Crystal & Space group & Case & Theory & Remark & E_form [eV] \\
\hline
In4AlPAs4 & Cm & neutral In-site vacancy (V_In) (site 1 of 4), 30-atom cell, from the pure elements & LDA & - & 3.46 \\
CdSnPAs & R3m & neutral Cd-site vacancy (V_Cd), 28-atom cell, from the pure elements & PBEsol & - & 1.17 \\
elemental ruthenium & Fm-3m & neutral N in an interstitial position (N_i), 27-atom cell, from the pure elements & PBE & doubtful: it includes the strain energy of another functional's geometry & 1.01 \\
Al2AsP & P-4m2 & neutral antisite Al on the As sublattice (Al_As), 32-atom cell, from the pure elements & PET-OMat-S (machine-learned potential) & - & 3.63 \\
SiSn & P1 & neutral H in an interstitial position (H_i), 32-atom cell, Si-rich & PBE & doubtful: it includes the strain energy of another functional's geometry & 0.98 \\
InGaAl2O6 & R3 & neutral O interstitial, 40-atom cell, from the pure elements & SevenNet-0 (machine-learned potential) & - & 2.28 \\
TaTi3N4 & P-3m1 & neutral Ta vacancy, 32-atom cell, from the pure elements & PET-OMat-S (machine-learned potential) & - & 2.16 \\
MgZn2S3 & Cm & neutral Zn-site vacancy (V_Zn) (site 1 of 4), 36-atom cell, from the pure elements & PBE & - & 4.36 \\
CuAu-type NaBi & - & neutral Bi self-interstitial (Bi_i), 32-atom cell, Bi-rich & PBE & - & 1.90 \\
HgCdS2 & Cm & neutral S vacancy (site 1 of 6), 36-atom cell, from the pure elements & PET-OMat-S (machine-learned potential) & - & 1.65 \\
Ga4PAsSb2 & P3m1 & neutral antisite Ga on the P sublattice (Ga_P), 32-atom cell, from the pure elements & PBE+D3 & - & 1.40 \\
Mg4SnSiO8 & F-43m & neutral antisite Sn on the Mg sublattice (Sn_Mg), 28-atom cell, from the pure elements & SevenNet-0 (machine-learned potential) & - & 4.95 \\